| formula | symmetry | theory | remark | result |
|---|---|---|---|---|
| V3BaO8 | P21/m | HSE06 hybrid DFT | doubtful | computed largest spacing between adjacent energy levels near the Fermi level 2.797 eV |
| Bi2Al2Pt4ZrHf3 | C2 | DFT (PBEsol) | - | hole effective mass (harmonic mean over directions) 0.573 mₑ; energy relative to the composition-weighted average of Zr2Pt2AlBi and Hf2Pt2AlBi in their I-42d forms -0.355 meV per atom |